{"formula": "Cs3TaS4", "sg": "Cmc2_1", "xc": "HSE06", "calculated least direct gap [eV]": 3.82}
{"formula": "NaBiMo2O8", "sg": "I-4", "xc": "HSE06", "calculated least direct gap [eV]": 4.12}
{"formula": "La3AcN2Te3", "sg": "Cm", "xc": "r²SCANh", "calculated least direct gap [eV]": 1.48, "density [g/cm³]": 6.74, "energy above competing phases [meV/atom]": 61}
{"formula": "K2PdO2", "sg": "Immm", "xc": "HSE06", "calculated least direct gap [eV]": 3.57, "density [g/cm³]": 4.42, "energy above competing phases [meV/atom]": -80, "experiment": "density 4.44 g/cm³ (X-ray density, X-ray diffraction)"}
{"formula": "Cs2Sm4O7", "sg": "R32", "xc": "HSE06", "remark": "4f levels left out", "calculated least direct gap [eV]": 3.68}
{"formula": "Zn2NF", "sg": "I41/amd", "xc": "HSE06", "calculated least direct gap [eV]": 1.87}
{"formula": "BiB2AsO6", "sg": "P1", "xc": "HSE06", "calculated least direct gap [eV]": 4.60}
{"formula": "zavaritskite (BiOF)", "sg": "P4/nmm", "xc": "HSE06", "calculated least direct gap [eV]": 4.51, "calculated band gap with spin-orbit coupling [eV]": 4.04, "experiment": "band gap 3.4 eV"}
{"formula": "Na2BeF4", "sg": "Fddd", "xc": "PBE", "calculated least direct gap [eV]": 6.62}
{"formula": "TiIrP", "sg": "F-43m", "xc": "HSE06", "calculated least direct gap [eV]": 2.16}
{"formula": "LiLaCdAs2", "sg": "P-3m1", "xc": "HSE06", "calculated least direct gap [eV]": 1.19}
{"formula": "Th3PaO8", "sg": "R-3m", "xc": "HSE06", "calculated least direct gap [eV]": 2.13, "density [g/cm³]": 10.19}
{"formula": "CsBaF3", "sg": "R-3", "xc": "HSE06", "calculated least direct gap [eV]": 7.69}
{"formula": "ZnGaAsTe", "sg": "Cc", "xc": "HSE06", "calculated least direct gap [eV]": 1.64}
{"formula": "ScF3", "sg": "I-4", "xc": "r²SCAN", "calculated least direct gap [eV]": 6.25}
{"formula": "NaMg(CN2)(N3)", "sg": "P2_1/m", "xc": "r²SCAN", "calculated least direct gap [eV]": 3.46}
{"formula": "K2CoO3", "sg": "Cmcm", "xc": "HSE06", "calculated least direct gap [eV]": 2.37, "density [g/cm³]": 3.41}
{"formula": "CsYZnSe3", "sg": "Cmcm", "xc": "HSE06", "calculated least direct gap [eV]": 3.12, "experiment": "optical gap 2.29 eV (orthorhombic, (001) face)"}
{"formula": "TaSeBr", "sg": "P-1", "case": "no spin", "xc": "r²SCAN", "calculated least direct gap [eV]": 0.38}
{"formula": "CaLu2HfO6", "sg": "R3", "xc": "HSE06", "calculated least direct gap [eV]": 6.17, "density [g/cm³]": 8.20}
{"formula": "TaO2I", "sg": "Cmcm", "xc": "HSE06", "calculated least direct gap [eV]": 1.92, "density [g/cm³]": 6.89, "energy above competing phases [meV/atom]": -19}
{"formula": "YBe4AlO7", "sg": "F-43m", "xc": "PBE", "calculated least direct gap [eV]": 4.00}
{"formula": "Tl2AgCuTe2", "sg": "P4/nmm", "xc": "HSE06", "calculated least direct gap [eV]": 1.22}
{"formula": "NaMnGe2O6", "sg": "C2/c", "xc": "PBEsol", "calculated least direct gap [eV]": 0.89}
{"formula": "TlAlTe2", "sg": "I4/mcm", "xc": "HSE06", "calculated least direct gap [eV]": 1.10}
{"formula": "BaSe2", "sg": "I4/mcm", "xc": "HSE06", "calculated least direct gap [eV]": 2.37, "density [g/cm³]": 5.17, "energy above competing phases [meV/atom]": 18, "experiment": "BaSe2 (ThC2 type, C2/c): density 4.94 g/cm³ (X-ray diffraction)"}
{"formula": "double perovskite Sr2YSbO6", "xc": "r²SCANh", "calculated least direct gap [eV]": 5.82, "calculated band gap with spin-orbit coupling [eV]": 5.78, "density [g/cm³]": 5.74, "energy above competing phases [meV/atom]": -74}
{"formula": "AgAlGeTe4", "sg": "I-4", "xc": "HSEsol", "calculated least direct gap [eV]": 1.79, "density [g/cm³]": 5.62, "energy above competing phases [meV/atom]": -3}
{"formula": "RaMg2As2", "sg": "P-3m1", "xc": "HSE06", "calculated least direct gap [eV]": 1.79}
{"formula": "ordered InI0.25Br0.75", "sg": "Pmm2", "xc": "HSEsol", "calculated least direct gap [eV]": 1.51, "density [g/cm³]": 5.32, "energy above competing phases [meV/atom]": 9}
{"formula": "TlNbTeO6", "sg": "Ima2", "xc": "HSE06", "calculated least direct gap [eV]": 4.54, "density [g/cm³]": 6.34, "energy above competing phases [meV/atom]": -63}
{"formula": "CuMoTe2Cl", "sg": "P-3m1", "xc": "HSE06", "calculated least direct gap [eV]": 1.34}